First-principles data

Within G₀W₀@r2SCAN, with spin-orbit coupling where it matters, at 300 K, CaLu2ZrTe6 in C2/m (start: r²SCAN, carriers: electrons) is found to have an electron DOS effective mass (G0W0) of 1.05 m0.